* clean TiN(100), reaction RuCpEt(CO)2 → Ru(C5H5)(CO)2* + Et* (RuCpEt(CO)2 = dicarbonyl(cyclopentadienyl)(ethyl)ruthenium) at a full inhibitor layer of butanethiol (bound by BuSH → C4H9S* + ½ H2; 5.6 per nm²), 1.78 nm² cell: rev-vdW-DF2//r2SCAN+rVV10 (remark: not checked against measurements; from a constrained structure, not a true saddle; its electronic state is in doubt; the reference layer relaxed to a lower form) activation energy Ea referenced to the adsorbed state 5.78 eV
* hydroxyl-covered (-111) face of monoclinic-phase HfO2 with 2.3 singly coordinated and 2.3 bridging OH species per nm², reaction C4H9S* + H* → BuSH at a full inhibitor layer of butanethiol (bound by BuSH + OH* → C4H9S* + H2O; 3.8 per nm²), 1.31 nm² cell: rev-vdW-DF2//r2SCAN+rVV10 (remark: r2SCAN+rVV10 missed its lab check on layers' densities and losses; the saddle may be that of another motion) activation barrier 0.78 eV
* (0001) surface of β-Si3N4 with 6.0 OH and 6.0 NH groups per square nanometre, reaction O-H* + Ru(C6H6)(chd) → O-Ru(C6H6)(chd·H)* (Ru(C6H6)(chd) = (benzene)(1,3-cyclohexadiene)ruthenium), 1.50 nm² cell: ωB97M-V//r2SCAN+rVV10 (remark: r2SCAN+rVV10 missed its lab check on barriers; a lower path may exist; the saddle may be that of another motion; the slab has a lower form) activation energy Ea referenced to the adsorbed state 0.83 eV, ETS − E(separated reactants) -0.04 eV
* H-passivated Si(110) with a single H bonded to every outermost Si atom, reaction MoCl5 → MoCl4* + Cl* (opening one of the surface's Si-Si bonds), 1.25 nm² cell: r2SCAN+rVV10 (remark: this method missed its lab check on barriers; a higher saddle may lie on the way; a spin crossing wasn't calculated; other bonds change too) activation energy Ea referenced to the adsorbed state 1.29 eV, ETS − E(separated reactants) 0.80 eV, largest barrier from a minimum on the path itself 1.45 eV
* α-cristobalite SiO2(101) with 4.9 single silanols per nm², reaction O-H* + Ru(tmm)(CO)3 → O-Ru(CO)3(tmm·H)* (Ru(tmm)(CO)3 = tricarbonyl(trimethylenemethane)ruthenium), 1.63 nm² cell: optB88-vdW//r2SCAN+rVV10 (remark: r2SCAN+rVV10 missed its lab check on barriers; the saddle may be that of another motion) activation energy Ea referenced to the adsorbed state 1.07 eV, ETS − E(separated reactants) 0.36 eV
* clean Mo(110) surface, reaction C3H10NSi* → CH3* + C2H7NSi* at a full inhibitor layer of hexamethyldisilazane (bound by SiMe3(NHSiMe3) → SiC3H10N* + SiC3H9*; 1.3 per nm²), 1.54 nm² cell: optB88-vdW//r2SCAN+rVV10 (remark: r2SCAN+rVV10 missed its lab check on layers' densities and losses) activation barrier 1.04 eV
* hydroxylated monoclinic ZrO2(-111), with 4.5 bridging OH per nm², carrying the product of O-H* + MoOF4 → O-MoOF3* + HF, reaction MoOF3* + H2 → MoHOF2* + HF, 1.33 nm² cell: HSE06-D3(BJ)//r2SCAN+rVV10 (remark: not checked against measurements; includes a rearrangement of the surface; the saddle may be that of another motion) activation energy Ea referenced to the adsorbed state 1.15 eV
* hydroxylated rutile SnO2(110) with terminal and bridging OH at 4.7 and 4.7 per nm² respectively, reaction O-H* + HfCl4 → O-HfCl3* + HCl, 1.29 nm² cell: optB88-vdW//r2SCAN+rVV10 (remark: r2SCAN+rVV10 missed its lab check on barriers; sensitive to the slab's thickness) activation energy Ea referenced to the adsorbed state 0.79 eV, ETS − E(separated reactants) -0.88 eV
* clean Cu(111) surface, reaction Si(OH)(OtBu)3 → C12H27O4Si* + H* (by C-H scission; Si(OH)(OtBu)3 = tris(tert-butoxy)(hydroxy)silane), 1.48 nm² cell: rev-vdW-DF2//r2SCAN+rVV10 (remark: r2SCAN+rVV10 missed its lab check on barriers) activation energy Ea referenced to the adsorbed state 1.55 eV, ETS − E(separated reactants) 0.61 eV
* amorphous MoO3, OH coverage 4.1 nm⁻² (native MoOx model), reaction O-H* + Ru(PhEt)(Et-chd) → O-Ru(Et-chd)(PhEt·H)* (Ru(PhEt)(Et-chd) = (1-ethyl-1,4-cyclohexadiene)(ethylbenzene)ruthenium), 1.46 nm² cell: rev-vdW-DF2//r2SCAN+rVV10 (remark: r2SCAN+rVV10 missed its lab check on barriers; a higher saddle may lie on the way; a lower path may exist; one patch of a glass that a learned potential made) activation energy Ea referenced to the adsorbed state 1.60 eV, ETS − E(separated reactants) -0.25 eV
* 2×1 reconstruction of the Si0.5Ge0.5 (100) surface terminated with one hydrogen per dimerized atom, reaction Ge-H* + MoCl5 → Ge-Cl* + MoHCl4, 1.22 nm² cell: rev-vdW-DF2//r2SCAN+rVV10 (remark: r2SCAN+rVV10 missed its lab check on barriers; one random arrangement of the alloy) activation energy Ea referenced to the adsorbed state 0.59 eV, ETS − E(separated reactants) -0.21 eV
* clean Co(0001) surface, reaction CoCp2 → C10H9Co* + H* (by C-H scission; CoCp2 = bis(cyclopentadienyl)cobalt) at a full inhibitor layer of butanethiol (bound by BuSH → C4H9S* + ½ H2; 6.1 per nm²), less one molecule per cell,, 1.47 nm² cell: rev-vdW-DF2//r2SCAN+rVV10 (remark: not checked against measurements; a higher saddle may lie on the way; an unconfirmed saddle; its electronic state is in doubt) activation energy Ea referenced to the adsorbed state 1.31 eV